Calculated properties

r2SCAN+rVV10 run on tetragonal GaAlSb2 in P-4m2, interstitial B atom, alloy with an ordered atomic arrangement (remark: the guest may have taken a host atom's site) finished: Bader charge of the B atom in charge state +1 = -0.33 e